Simulation summary

polar orthorhombic (Pca21) HfO2 with Sc on 6.25% of the cation sites and compensating vacancies on 1.56% of the O sites (clamped to the polar phase's (001) plane at -1% biaxial strain, in its own lowest orientation, one quasi-random Hf30Sc2O63 cell) was studied in r2SCAN+rVV10, where its mean Sc charge state from Bader partitioning, positive for electron loss equals 2.11 e, its mean Hf charge state from Bader partitioning, positive for electron loss equals 2.73 e and its mean O charge state from Bader partitioning, positive for electron loss equals -1.36 e.
monoclinic (P21/c) Hf0.5Zr0.5O2 with Sc on 3.12% of the cation sites and H on 1.56% of the anion sites (stress-free, one quasi-random Zr16Hf15ScO63H cell) was studied in r2SCAN+rVV10, where its mean Sc charge state from Bader partitioning, positive for electron loss equals 2.11 e, its mean Hf charge state from Bader partitioning, positive for electron loss equals 2.72 e, its mean Zr charge state from Bader partitioning, positive for electron loss equals 2.68 e, its mean O charge state from Bader partitioning, positive for electron loss equals -1.35 e and its mean H charge state from Bader partitioning, positive for electron loss equals -0.63 e.